1. α-cristobalite SiO2(101) with 4.9 single silanols per nm², band of the O-H stretch of hydrogen-bonded OH bonded to Hf and Si (one mode per cell) at the reacting site before the step O-HfCl3* + H2Se → O-HfCl2(SeH)* + HCl (earlier: HfCl4 binds at O-H and loses Cl as HCl), 1.6 nm² cell: HSE06-D3(BJ) (remark: not checked against measurements) surface-normal component of the infrared intensity per cell 0.2 km/mol
2. fluorinated (001)-oriented m-HfO2 slab with 7.6 bridge-bonded F atoms per nm², F atom (bonded to C, and to Hf of the surface) of intact adsorbed CHF3, adsorbed at an areal density of 0.95/nm²: r²SCAN on r²SCAN+rVV10 geometries (remark: one of several forms of this termination; the surface is metastable, as it has a lower form) net Bader charge of the fluorine atom in the ground state -0.67 e, Bader charge on core-ionised F, counting the hole's positive charge 0.04 e, increase in the adsorbate's Bader electron population with the core hole (an overestimate of the charge transfer) 0.09
3. near-interfacial Si DB (three back bonds to C) with added S in a stack of SiO2 on {0001}-oriented 4H-SiC, 0.8 Å from the SiO2/4H-SiC(0001) Si-face interface (interface 1), on the 4H-SiC side: r2SCAN (remark: one site in one model; the site was built around H, so may be tight; a lower structure may be missing; the passivant also bonds to other atoms; not checked against measurements) passivation reaction energy (negative if exothermic) exchanging atoms with orthorhombic S8 (Fermi level at mid-gap of 4H-SiC) -0.12 eV, passivation reaction energy (negative if exothermic) from H2S, releasing H2 (Fermi level at mid-gap of 4H-SiC) 0.16 eV
4. pristine Al(111), band of the antisymmetric C-H stretch of CH3 bonded to N (4 modes per cell) at the reacting site before the step SiMe3* → SiMe2* + Me* (earlier: SiMe3(NMe2) dissociates at its bond to NMe2), 1.1 nm² surface cell: PBEsol mean internuclear distance r of the bonds taking part in the stretch 1.108 Å